Simulation summary

## W(NtBu)2(NMe2)2 adsorbed on bare Pt(111), 0.60 intact molecules per nm²
rev-vdW-DF2 results
shortest interfacial W-Pt bond, adsorbate W to substrate Pt: 2.62 Å